First-principles data

When Mo(110) on top of SiO2(111) (α-cristobalite type) is calculated with r²SCAN+rVV10, the spacing is 1.37 Å.
When Zn(0001) on top of pseudobrookite-type Ta3N5(110) is calculated with r²SCAN+rVV10, the spacing is 2.11 Å.